Calculated properties

HfO2 [Pca21], Zr on Hf's site next to a vacancy of O | r²SCAN | binding energy Eb for Zr_Hf^0 + v_O^+2 ⇌ (Zr_Hf–v_O)^+2 (isolated defects minus complex) 0.00 eV | binding energy Eb for Zr_Hf^0 + v_O^+1 ⇌ (Zr_Hf–v_O)^+1 (isolated defects minus complex) 0.07 eV | binding energy Eb for Zr_Hf^0 + v_O^0 ⇌ (Zr_Hf–v_O)^0 (isolated defects minus complex) 0.11 eV | binding energy Eb for Zr_Hf^0 + v_O^-1 ⇌ (Zr_Hf–v_O)^-1 (isolated defects minus complex) 0.21 eV | binding energy Eb for Zr_Hf^0 + v_O^-2 ⇌ (Zr_Hf–v_O)^-2 (isolated defects minus complex) 0.31 eV